Simulation summary

1. tetragonal Y₄Rh₂CuGa [P4/mmm]: r²SCAN average Bader volume of Y 15.6 Å^3, average Bader volume of Rh 28.9 Å^3, average Bader volume of Cu 22.1 Å^3, average Bader volume of Ga 24.7 Å^3
2. orthorhombic CaMg₃Au₂ [Pmc2₁]: r²SCAN DOS at the Fermi level (SOC included) 0.40 per eV per atom